Calculations on CoRhNi<sub>2</sub>Cu<sub>2</sub> (Pmm2) (1/1 superlattice) with DFT-PBEsol yield a mean distance from Rh to its 12 nearest neighbours of 2.558 Å.